* InGaZnO4 quenched into the amorphous state at 3 K ps⁻¹, O atom (bonded to 3 In and 1 Ga at 1.88 to 2.31 Å), defect-free, melt-quenched sample 5: HSE06 on r2SCAN geometries (remark: such values missed their lab check; a learned potential made the glass) NQCC C_Q for ¹⁷O 2.86 MHz